Computed values

MgPt2Zn (P4/mmm) was studied in r2SCAN meta-GGA (remark: doubtful), where its mean Fermi velocity equals 8.827 10⁵ m/s.

Within HSE06 hybrid DFT, TlNO3 (R3m) (on the lattice of KNO3) is found to have a calculated band gap of 3.92 eV.